DFT results

Within r2SCAN meta-GGA, Au3CuCa2Ge4 in P-4m2, tetragonal is found to have a perceptual lightness L* of 73, a redness (a*) of 12, a b* value of 6 and a CIELAB chroma C* of 13.
Within r2SCAN meta-GGA, Zn3NiCa3 in C2/m, monoclinic is found to have a perceptual lightness L* of 84, a redness (a*) of -2, a b* value of 3 and a CIELAB chroma C* of 3.
Within r2SCAN meta-GGA, PbZn5La2 in Cmcm, orthorhombic is found to have a perceptual lightness L* of 79, a redness (a*) of 0.00, a b* value of 0.00 and a CIELAB chroma C* of 0.00.
Within r2SCAN meta-GGA, ZrHfSi2 in Amm2, orthorhombic is found to have a perceptual lightness L* of 74, a redness (a*) of 2, a b* value of 2 and a CIELAB chroma C* of 3.
Within r2SCAN meta-GGA, La2PdSn3 in Pmm2 is found to have a perceptual lightness L* of 76, a redness (a*) of 3, a b* value of 0.00 and a CIELAB chroma C* of 3.
Within r2SCAN meta-GGA, PtCo2Hf5 in I4/mcm, tetragonal is found to have a perceptual lightness L* of 79, a redness (a*) of 0.00, a b* value of 4 and a CIELAB chroma C* of 4.
Zn4Au8La in I4/mmm, tetragonal was studied in r2SCAN meta-GGA, where its perceptual lightness L* equals 88, its redness (a*) equals 1, its b* value equals 8 and its CIELAB chroma C* equals 8.
GaV6As in Pm-3, cubic was studied in r2SCAN meta-GGA, where its perceptual lightness L* equals 82, its redness (a*) equals 1, its b* value equals 0.00 and its CIELAB chroma C* equals 1.
Within r2SCAN meta-GGA, TiCoPdGa in F-43m is found to have a perceptual lightness L* of 76, a redness (a*) of -1, a b* value of 2 and a CIELAB chroma C* of 2.
La5AsTe4 in I4/mmm, tetragonal was studied in r2SCAN+rVV10, where its perceptual lightness L* equals 51, its redness (a*) equals -2, its b* value equals -3 and its CIELAB chroma C* equals 3.
BiAgPd4 in C2/m, monoclinic was studied in r2SCAN meta-GGA, where its perceptual lightness L* equals 81, its redness (a*) equals 1, its b* value equals 6 and its CIELAB chroma C* equals 6.
Within r2SCAN meta-GGA, Sn2AlAu8 in C2/m, monoclinic is found to have a perceptual lightness L* of 90, a redness (a*) of -2, a b* value of 4 and a CIELAB chroma C* of 5.